compound	space group	case	theory	result
B2 AlNi	Pm$\bar{3}$m	-	PBE	D(E) averaged from about 0.2 eV below to about 0.2 eV above E$_F$ 0.422 states/eV per atom; Fermi velocity averaged over the Fermi surface 7.313 10⁵ m/s; Drude plasma energy ħω_p averaged over directions 7.227 eV; orientationally averaged ρλ figure of merit 7.251 10⁻¹⁶ Ω m²
B2 PdSc	-	-	r2SCAN	D(E) averaged from about 0.2 eV below to about 0.2 eV above E$_F$ 0.598 states/eV per atom; Fermi velocity averaged over the Fermi surface 6.948 10⁵ m/s
Hg2STe	P4/nmm	at 3 GPa	PBEsol	D(E) averaged from about 0.2 eV below to about 0.2 eV above E$_F$ 0.462 states/eV per atom
Ru3NiSi4	Pm	-1.2% biaxial strain in the (100) plane	r²SCAN+rVV10	D(E) averaged from about 0.2 eV below to about 0.2 eV above E$_F$ 0.378 states/eV per atom